First-principles data

zinc-blende ZnS(110) slab bearing two intact H₂S, one SH and one H for every three surface Zn atoms, band of the Mo-S stretch of S bonded to Mo and Zn (one mode per cell) at the reacting site after the step S-H* + MoO2Cl2 → S-MoO2Cl* + HCl, 1.2 nm² cell; r2SCAN+rVV10 (remark: not checked against measurements; the product may have lower forms); surface-normal component of the infrared intensity per cell 24 km/mol
attack of HF₂⁻(aq) that breaks the Sn–O bond of Sn(OH)₃-OSi(OH)₃ (a cluster representing tin silicate), 3 further explicit waters, etchant at 1 mol/L, a path on which the metal first binds the new group; ωB97M-V/SMD//B3LYP-D4 (remark: this method missed its lab check; includes the metal's uptake of water; the metal may hold too few waters; forms with a further bridge, which can be much lower, were left out); electronic energy of the second transition state relative to the separated reactants (Sn-F forms and 2 H transfers) -112.7 kJ/mol; IM2 electronic energy vs. isolated reactants (non-water ligand added to metal, target bond unbroken) -165.2 kJ mol⁻¹; electronic energy of the tin–oxygen bond cleavage transition state (TS3) referenced to the infinitely separated reactants -139.8 kJ mol⁻¹
bare Mo(110), band of the bend of CH bonded to two C and Ru (mixed with the C-C stretch of CH bonded to two C and Ru; the 3rd highest in wavenumber of 6 such; 2 modes per cell) at the reacting site after the step RuCp2 → Ru(C5H5)* + C5H5*, 1.1 nm² cell; rev-vdW-DF2 (remark: not checked against measurements; the product may have lower forms); surface-normal component of the infrared intensity per cell 0.2 km/mol
Pca2₁ HfO₂ with Sr on 3.12% and Nb on 6.25% of the cation sites, stress-free, one quasi-random Hf29Nb2SrO64 cell, uniform polarization reversal through the tetragonal structure; HSE06 on r2SCAN+rVV10 geometries; computed band gap Eg (at the transition state) 4.8 eV